DFT results

r²SCAN+U and HSE06 predicts that PtFeSbO6 (space group P-31c, trigonal) has a maximum polar-mode LO frequency ωLO of 699 cm^-1.